- Li<sub>2</sub>TaNbO<sub>6</sub> [R3]: HSE06@PBE theoretical max. energy gap near E<sub>F</sub> 5.466 eV, theoretical electronic gap between occupied and empty levels 5.466 eV